Simulation summary

Calculations on a Ga atom (bonded to 5 O; 3.85 Å from the defect) at interstitial H (charge +1; as a hydroxyl; nearest metals Ga at 2.4 Å, Ga at 2.6 Å, Ga at 2.6 Å, Ga at 2.8 Å and Ga at 3.4 Å) in amorphous gallium-zinc oxide (5:1 Ga:Zn) with DFT-r2SCAN (remark: not checked against measurements; a learned potential made the glass; includes a lasting rearrangement of the glass; without the cell's charged background, about 0.2 eV higher per unit of positive charge; with the core hole its sign may differ) yield an initial-state Ga 1s binding-energy shift (relative to its element's mean in the defect-free film) of 0.08 eV and an initial-state Ga 1s binding-energy shift (relative to the same atom without the defect) of 0.07 eV. Calculations on a Ga atom (bonded to 4 O; 3.86 Å from the defect) at interstitial H (charge +1; as a hydroxyl; nearest metals In at 2.8 Å, In at 2.8 Å, Ga at 2.8 Å, In at 2.9 Å and Ga at 2.9 Å) in underdense amorphous InGaZnO4 of density 4.75 g/cm³ with DFT-r2SCAN (remark: not checked against measurements; a learned potential made the glass; without the cell's charged background, about 0.2 eV higher per unit of positive charge; with the core hole its sign may differ) yield an initial-state Ga 1s binding-energy shift (relative to its element's mean in the defect-free film) of -0.37 eV and an initial-state Ga 1s binding-energy shift (relative to the same atom without the defect) of 0.11 eV. Calculations on a Ga atom (bonded to 4 O; to 5 O without the defect; 2.22 Å from the defect) at an O vacancy (charge 0; the missing O was bonded to 2 In and 2 Ga; nearest metals Ga at 1.8 Å, In at 1.9 Å, Ga at 2.2 Å, In at 2.7 Å and Ga at 3.3 Å) in amorphous indium-gallium oxide (3:1 In:Ga) with DFT-r2SCAN (remark: not checked against measurements; a learned potential made the glass; it may ionize in a larger cell; with the core hole its sign may differ) yield an initial-state Ga 1s binding-energy shift (relative to its element's mean in the defect-free film) of 0.19 eV and an initial-state Ga 1s binding-energy shift (relative to the same atom without the defect) of 0.28 eV. Calculations on a Ga atom (bonded to 4 O; 3.31 Å from the defect) at interstitial H (charge -1; as a hydroxyl; nearest metals Ga at 2.4 Å, In at 2.6 Å, Ga at 2.6 Å, In at 3.0 Å and Zn at 3.1 Å) in a-InGaZnO (In:Ga:Zn = 2:3:1) with DFT-r2SCAN (remark: not checked against measurements; a learned potential made the glass; metals trap two of the electrons, and in HSE06 such forms are almost never as stable as charge +1; without the cell's charged background, about 0.2 eV higher per unit of positive charge; with the core hole its sign may differ) yield an initial-state Ga 1s binding-energy shift (relative to its element's mean in the defect-free film) of 0.04 eV and an initial-state Ga 1s binding-energy shift (relative to the same atom without the defect) of -0.25 eV. Calculations on a Ga atom (neighbours O at 1.85, 1.87 and 1.89 Å; H at 1.56 Å; nearest metal In at 2.83 Å; 1.56 Å from the defect) at an O vacancy holding one H (charge -1; as H on metal; the missing O was bonded to 1 Ga and 3 Zn; nearest metals Ga at 1.7 Å, Zn at 2.0 Å, Zn at 2.5 Å, Zn at 2.6 Å and Zn at 3.3 Å) in a-InGaZnO (In:Ga:Zn = 1:1:4) with DFT-r2SCAN (remark: not checked against measurements; a learned potential made the glass; it may ionize in a larger cell; metals trap two of the electrons, and in HSE06 such forms are almost never as stable as charge +1; includes a lasting rearrangement of the glass; without the cell's charged background, about 0.2 eV higher per unit of positive charge; with the core hole its sign may differ) yield an initial-state Ga 1s binding-energy shift (relative to its element's mean in the defect-free film) of 0.46 eV and an initial-state Ga 1s binding-energy shift (relative to the same atom without the defect) of 0.19 eV. Calculations on a Ga atom (bonded to 4 O; 2.62 Å from the defect) at interstitial H (charge +1; as a hydroxyl; nearest metals Ga at 2.4 Å, Zn at 2.4 Å, Ga at 2.6 Å, In at 2.9 Å and Ga at 3.1 Å) in a-InGaZnO (In:Ga:Zn = 1:3:6) with DFT-r2SCAN (remark: not checked against measurements; a learned potential made the glass; without the cell's charged background, about 0.2 eV higher per unit of positive charge; with the core hole its sign may differ) yield an initial-state Ga 1s binding-energy shift (relative to its element's mean in the defect-free film) of 0.09 eV and an initial-state Ga 1s binding-energy shift (relative to the same atom without the defect) of 0.14 eV. With DFT-r2SCAN, we obtain for a Ga atom (bonded to 5 O; to 4 O without the defect; 3.83 Å from the defect) at an O vacancy holding one H (charge -1; as H on metal; the missing O was bonded to 2 In and 2 Zn; nearest metals Zn at 1.9 Å, In at 1.9 Å, Zn at 2.3 Å, In at 2.6 Å and Zn at 3.7 Å) in a-InGaZnO (In:Ga:Zn = 2:1:3) (remark: not checked against measurements; a learned potential made the glass; it may ionize in a larger cell; metals trap two of the electrons, and in HSE06 such forms are almost never as stable as charge +1; without the cell's charged background, about 0.2 eV higher per unit of positive charge; with the core hole its sign may differ) an initial-state Ga 1s binding-energy shift (relative to its element's mean in the defect-free film) of -0.32 eV and an initial-state Ga 1s binding-energy shift (relative to the same atom without the defect) of -0.22 eV. With DFT-r2SCAN, we obtain for a Ga atom (neighbours O at 1.86, 1.92, 1.93 and 2.07 Å; H at 1.62 Å; nearest metal Ga at 2.95 Å; 1.62 Å from the defect) at an O vacancy holding one H (charge +1; as H on metal; the missing O was bonded to 3 Ga; nearest metals Ga at 1.7 Å, Ga at 2.0 Å, Ga at 2.0 Å, Ga at 2.9 Å and Ga at 3.1 Å) in amorphous-phase Ga2O3 (remark: not checked against measurements; a learned potential made the glass; without the cell's charged background, about 0.2 eV higher per unit of positive charge; with the core hole its sign may differ) an initial-state Ga 1s binding-energy shift (relative to its element's mean in the defect-free film) of 0.41 eV and an initial-state Ga 1s binding-energy shift (relative to the same atom without the defect) of 0.41 eV. Calculations on a Ga atom (neighbours O at 1.85, 1.87 and 1.88 Å; H at 1.54 Å; nearest metal Ga at 3.00 Å; 1.54 Å from the defect) at an O vacancy holding one H (charge -1; as H on metal; the missing O was bonded to 2 In and 1 Ga; nearest metals In at 1.8 Å, In at 2.1 Å, Ga at 2.1 Å, In at 3.7 Å and Ga at 3.7 Å) in amorphous indium-gallium oxide (1:1 In:Ga) with DFT-r2SCAN (remark: not checked against measurements; a learned potential made the glass; metals trap two of the electrons, and in HSE06 such forms are almost never as stable as charge +1; without the cell's charged background, about 0.2 eV higher per unit of positive charge; with the core hole its sign may differ) yield an initial-state Ga 1s binding-energy shift (relative to its element's mean in the defect-free film) of -0.13 eV and an initial-state Ga 1s binding-energy shift (relative to the same atom without the defect) of 0.01 eV. Calculations on a Ga atom (bonded to 4 O; 3.52 Å from the defect) at an O vacancy holding one H (charge +1; as H on metal; the missing O was bonded to 1 In, 1 Ga and 1 Zn; nearest metals Ga at 1.7 Å, Zn at 1.9 Å, In at 2.9 Å, Zn at 3.5 Å and Ga at 3.5 Å) in a-InGaZnO (In:Ga:Zn = 1:2:1) with DFT-r2SCAN (remark: not checked against measurements; a learned potential made the glass; includes a lasting rearrangement of the glass; without the cell's charged background, about 0.2 eV higher per unit of positive charge; with the core hole its sign may differ) yield an initial-state Ga 1s binding-energy shift (relative to its element's mean in the defect-free film) of -0.13 eV and an initial-state Ga 1s binding-energy shift (relative to the same atom without the defect) of -0.23 eV. With DFT-r2SCAN, we obtain for a Ga atom (neighbours O at 1.88, 1.88, 1.88, 2.05 and 2.10 Å; nearest metal Zn at 2.95 Å) in a-InGaZnO (In:Ga:Zn = 2:2:1) (undefected host, quenched structure no. 2) (remark: not checked against measurements; a learned potential made the glass) an initial-state Ga 1s binding-energy shift (relative to its element's mean in the defect-free film) of 0.09 eV. With DFT-r2SCAN, we obtain for a Ga atom (bonded to 4 O; 3.52 Å from the defect) at interstitial H (charge +1; as a hydroxyl; nearest metals Ga at 2.4 Å, Zn at 2.5 Å, Ga at 2.7 Å, Ga at 2.8 Å and Zn at 2.8 Å) in amorphous gallium-zinc oxide (2:1 Ga:Zn) (remark: not checked against measurements; a learned potential made the glass; without the cell's charged background, about 0.2 eV higher per unit of positive charge; with the core hole its sign may differ) an initial-state Ga 1s binding-energy shift (relative to its element's mean in the defect-free film) of 0.29 eV and an initial-state Ga 1s binding-energy shift (relative to the same atom without the defect) of 0.08 eV.